Computed values

When the reaction PtCl2(CO)2(g) + SiH3N(CH3)2(g) → Pt(N(CH3)2)Cl(CO)2(g) + SiH3Cl(g) (ligand exchange) is calculated with r2SCAN-D4//ωB97X-D3(BJ) (remark: not checked against measurements), the molar reaction enthalpy ΔrH at T = 298 K is 36.8 kJ/mol.

We ran HSE on an oxygen vacancy defect in sinoite (disilicon dinitride oxide) (charge +1, spin 1/2, about Cs symmetry, nucleus: Si with 1 O at 1.62 Å and 3 N at 1.71 to 1.75 Å, 3.0 Å from the atom with the most spin, mean of 2 alike) (remark: this charge is never the stable one) and found that its N↑ − N↓ in the atom's Voronoi cell is 0.004 electrons, its spin-up minus spin-down s occupation in the atom's PAW sphere is 0.001 electrons, its site-projected net spin of p character (PAW sphere) is 0.002 electrons and its integrated d spin density inside the atomic PAW sphere is 0.001 electrons.

We ran r2SCAN+rVV10+SOC on In adatom on freestanding monolayer 1T-SnS2 (remark: a shallow level, mostly set by the cell's size; depends on the cell's size; such values missed their lab check) and found that its trap level Et − Ev (+/0) is 1.53 eV, its trap depth Ec − Et (+/0) is 0.42 eV and its (+1/0) charge transition level relative to the vacuum level is -5.58 eV.

We ran r2SCAN on HSE06 geometries on a zinc vacancy defect next to a nitrogen atom occupying an oxygen lattice site in indium gallium zinc oxide (InGaZnO4) [P2/m, #10] (Ga and Zn ordered in rows, charge -2, spin 1/2, on the O site with 2 Ga and 2 Zn at a mean 2.03 Å, about Cs symmetry, nucleus: In with 6 O at 2.14 to 2.23 Å, 3.1 Å from the atom with the most spin) (remark: the isotropic part lacks core polarization) and found that its ¹¹⁵In isotropic hyperfine constant is -42.4 MHz and its anisotropic ¹¹⁵In hyperfine interaction constant b (A∥ = a + 2b) is 0.29 MHz.

When Co(TMEDA)Cl2* conversion to Co(TMEDA)Cl* by reaction with AlH3* (by-product AlH3Cl*) on the Al/Co-terminated CoAl(110) slab (tmeda: tetramethylethylenediamine) is calculated with harmonic transition-state theory on optB88-vdW//rev-vdW-DF2 (remark: the same calculation in rev-vdW-DF2 missed its lab check on barriers; only an estimate, as no saddle converged; further bonds break past the saddle), the log10 of the forward rate coefficient in s⁻¹ per surface site at 200 °C, for unit coverages of the reactants is 11.1, the log10 of the forward rate coefficient in s⁻¹ per surface site at 300 °C, for unit coverages of the reactants is 11.3, the log10 of the forward rate coefficient in s⁻¹ per surface site at 400 °C, for unit coverages of the reactants is 11.5 and the base-10 logarithm of the per-site reverse rate constant in s⁻¹ at 300 °C and unit coverages is 4.7.

When interstitial hydrogen in zincblende boron nitride (charge 0, spin 1/2, about C3v symmetry, nucleus: N with 4 B at 1.51 to 1.57 Å, 1.51 Å from the atom with the most spin, mean of 3 alike) is calculated with HSE, the site-projected net spin of p character (PAW sphere) is -0.002 electrons.

We ran transition-state theory with Eckart tunneling on ωB97M-V//ωB97X-D3(BJ) on the gas-phase protolysis IrF6 + N2H4 → Ir(NH2NH)F5 + HF (remark: this method missed its lab check on rates; in ωB97M-V at 300 °C it's limited by collisions, so only an upper bound; spin-contaminated; one step's saddle wasn't found in DFT; needs a change of spin, so may be far slower; overstated, as the saddle lies below the reactants; strong spin-orbit coupling is left out) and found that its log10 of the doublet-path HPL rate coefficient (cm³/molecule/s) at 100 °C is -9.4, its log10 of the doublet-path HPL rate coefficient (cm³/molecule/s) at 200 °C is -9.3, its log10 of the doublet-path HPL rate coefficient (cm³/molecule/s) at 300 °C is -9.3 and its log10 of the doublet-path HPL rate coefficient (cm³/molecule/s) at 400 °C is -9.3.

When scandium monosilicide (ScSi) [Cmcm, #63] is calculated with RPBE + defect scattering theory (remark: not checked against measurements; this defect holds the excess only above a site fraction of about 5e-10 at 400 °C), the residual resistivity increase per atomic percent of excess Si in the dilute limit, with Si antisites displaced off-centre from the Sc site accommodating the off-stoichiometry is 40.5 μΩ cm.

When gaseous Mg(NH2) (name: amidomagnesium) is calculated with PBE0-D3(BJ)//ωB97X-D3(BJ) (remark: not checked against measurements), the vertical IP is 7.26 eV, the adiabatic ionisation energy is 7.20 eV, the EA_vert is 0.93 eV, the EA_adiab is 1.00 eV and the anion vertical electron detachment energy (VEDE) is 1.02 eV.

When the gas-phase dissociative electron attachment e⁻ + Mo(C2H4)(CO)3 → Mo(C2H4)(CO)2⁻ + CO is calculated with B2GP-PLYP-D3(BJ)//ωB97X-D3(BJ) (remark: not checked against measurements), the Eth (thermochemical, 0 K) is 0.93 eV.

When the reaction 2 CoH(PF3)4(g) + 9 Al(CH3)3(g) + 7/2 H2(g) → Co2Al9(s) + 8 PF3(g) + 18 CH3(g) + 9 CH4(g) is calculated with rev-vdW-DF2 (remark: this method missed its lab check, putting depositions too far uphill), the ΔE_elec of reaction is 26.69 eV, the ΔrG at 200 °C, pi = 1 bar for every gas is 12.79 eV, the ΔrG at 300 °C, pi = 1 bar for every gas is 10.17 eV and the ΔrG at 400 °C, pi = 1 bar for every gas is 7.62 eV.

When a molybdenum atom occupying a silicon lattice site in 3C-carborundum [F-43m, #216] (neutral charge state, spin magnetic moment 2 μB) is calculated with r²SCAN, the diagonal element of the isotropic on-site force-constant matrix of Mo is 21.7 eV/Å².